According to r2SCAN+rVV10, an As atom occupying a Te lattice site in cubic CdTe has an arsenic Bader net charge at a total defect charge of -1 of -0.75 e. According to DFT-r2SCAN, an As atom occupying an O lattice site in rutile (TiO2) (remark: this charge state isn't settled) has an arsenic Bader net charge at a total defect charge of +7 of 2.89 e.